Calculated properties

Compound	Symmetry	Case	Theory	Remark	Result	lab value
cubic K$_{2}$MnF$_{6}$	-	cesium atom occupying a potassium lattice site (Cs$_{K}$), 1/8 substitution	r²SCAN+rVV10	-	calculated largest eigenvalue gap in the neighborhood of the Fermi level 3.659 eV; calculated energy gap between occupied and unoccupied states 3.659 eV	-
Li$_{5}$AgV$_{2}$S$_{6}$Se$_{2}$	Cm	-	PBEsol	-	CBM effective mass 2.30 m₀	-
MnInSn	P4/mbm	-	MACE-MPA-0 (machine-learned potential)	-	ΔE$_{f}$ 0.0 eV atom⁻¹	-
Ba$_{3}$ZnNi$_{2}$O$_{6}$	C2	-	r²SCAN	-	v$_{t}$ (polycrystal) 2.453 km s⁻¹; Debye temperature Θ$_{D}$ from the average sound velocity 321.3 K	-
MgAg2GaF7	Imma	Cl substituting for F (next to 1 Ga), 1 in 28	r²SCAN	-	calculated largest eigenvalue gap in the neighborhood of the Fermi level 2.171 eV; calculated energy gap between occupied and unoccupied states 2.171 eV	-
CdO(10$\bar{1}$1) surface	P6$_{3}$/mmc	t$_{film}$ = 8.2 Å	r²SCAN	-	calculated VBM–CBM gap 0.7 eV	bulk CdO (Fm-3m): optical gap = 2.5 eV (direct)
MnSe	R$\bar{3}$m	neutral manganese vacancy (V$_{Mn}$) (7-fold site), Se-rich limit, 24-atom supercell	PBEsol	not the ground state	formation energy -1.2 eV	-
V$_{3}$Co$_{7}$(100) surface	C2/m	t$_{film}$ = 12.4 Å	MEAM (force field)	-	surface energy γ 2.3 J m-2	-
Ti$_{2}$Sn	P6$_{3}$/mmc	-	HSE06	-	DOS near E$_{F}$ (about ±0.4 eV) 0.430 states/eV per atom	-
NaBeP(11$\bar{2}$0) surface	P6$_{3}$/mmc	t$_{film}$ = 3.7 Å	r²SCAN	-	ionization potential (IP) 4.2 eV	-
HfNb$_{3}$WC$_{5}$	R3m	vanadium atom occupying a hafnium lattice site, 1/4 substitution	r²SCAN-L	doubtful: it includes the strain energy of another functional's geometry	substitutional energy 1.7 eV	-
InAl$_{3}$PAs$_{3}$	Pm	neutral arsenic vacancy (V$_{As}$) (site 1 of 6), relative to the pure elements, supercell of 32 atoms	HSE06	doubtful: it includes the strain energy of another functional's geometry	formation energy 3.5 eV	-
CuInS$_{2}$	R3m	phosphorus atom occupying a sulfur lattice site (P$_{S}$) (next to 1 Cu and 3 In), 1/14 substitution	r²SCAN	-	unit cell dimension a 3.908 Å; unit-cell edge length c 19.30 Å; average bond length at the dopant site (4 nearest neighbors) 2.433 Å; lattice volume change on a per-atom basis 0.180 %	-
Hf$_{2}$SnS$_{2}$Se$_{4}$	P3m1	arsenic atom occupying a selenium lattice site (As$_{Se}$) (site 2 of 4), 1/16 substitution	r²SCAN+D3(BJ)	-	unit cell dimension a 3.729 Å; unit-cell edge length c 18.22 Å; average bond length at the dopant site (3 nearest neighbors) 2.639 Å; lattice volume change on a per-atom basis -0.758 %	-
Ni$_{2}$AuIn	I$\bar{4}$m2	-	HSE06	-	calculated VBM–CBM gap 0.0 eV	-
Zr$_{4}$AuAg	P4/mmm	-	HSE06	-	calculated VBM–CBM gap 0.0 eV	-